DFT results

Compound; Case; Theory; Remark; Charge state stable throughout the band gap of Si0.25Ge0.75 [e]
O vacancy near the interface of SiO2 on relaxed Si0.25Ge0.75(001); 4.0 Å into the amorphous SiO2 from interface 1, at a site bonded to 2 Si; TASK; "one site in one model; shallow levels aren't counted"; 0.00